DFT results

When MnSe (space group P63/mmc) (spins up-down-up-down) is calculated with DFT (LDA), the density of states within about 0.4 eV of the Fermi level is 0.748 states/eV per atom, the largest spin moment on one atom is 2.921 μB and the energy relative to the parallel start is -113.1 meV per Mn atom.

We ran DFT (LDA) on Cu₄As₆N₁₂O (space group I4̄3m, no. 217) (on the lattice of Cu4P6N12O) and found that its density of states within about 0.4 eV of the Fermi level is 0.463 states/eV per atom.

When Ti2CuAl3 (space group P63/mmc) (+3.6% shear strain between [11-20] and [0001]) is calculated with DFT (r2SCAN), the density of states within about 0.4 eV of the Fermi level is 0.530 states/eV per atom, the spin polarisation near the Fermi level is -31.93 % and the largest spin moment on one atom is 0.731 μB.

When Ta₃TiRh₄Cu₁₆ (space group P4̄3m, no. 215) (at 4 GPa) is calculated with DFT-PBEsol, the density of states within about 0.4 eV of the Fermi level is 0.473 states/eV per atom.

When FeSn₂ (space group Fddd, no. 70) is calculated with DFT-PBEsol, the density of states within about 0.4 eV of the Fermi level is 0.741 states/eV per atom, the spin polarisation near the Fermi level is -26.13 % and the largest spin moment on one atom is 1.737 μB. Experiment gives FeSn2 (C16 (CuAl2 type), I4/mcm) an ordered moment of 1.64 μB (for Fe, 5 K).

We ran DFT (LDA) on Ni₅Cu₃In₄ (space group P3m1, no. 156) and found that its density of states within about 0.4 eV of the Fermi level is 0.571 states/eV per atom.

We ran DFT (r2SCAN) on In3Ga4N6As (space group Cm) and found that its density of states within about 0.4 eV of the Fermi level is 0.042 states/eV per atom.

We ran BEEF-vdW on ordered Hf₂.₅Ti₁.₅Mo₃ (space group Pm, no. 6) and found that its density of states within about 0.4 eV of the Fermi level is 1.316 states/eV per atom.

We ran DFT (r2SCAN) on Sn2CdS3 (space group I4/mmm) (I4/mmm order) and found that its density of states within about 0.4 eV of the Fermi level is 0.058 states/eV per atom.

We ran DFT-PBEsol on ordered V₃Te₀.₅Se₀.₅ (space group P3̄, no. 147) and found that its density of states within about 0.4 eV of the Fermi level is 0.635 states/eV per atom and its energy relative to the Pm-3 order is -11.44 meV/atom.

When NbMoO₅ (space group Pmma, no. 51) (on the lattice of IrMoO5) is calculated with hybrid DFT (HSE06), the density of states within about 0.4 eV of the Fermi level is 0.226 states/eV per atom.

We ran DFT-PBEsol on HfTa₃Nb₃C₇ (space group R3m, no. 160) (at 5 GPa) and found that its density of states within about 0.4 eV of the Fermi level is 0.308 states/eV per atom.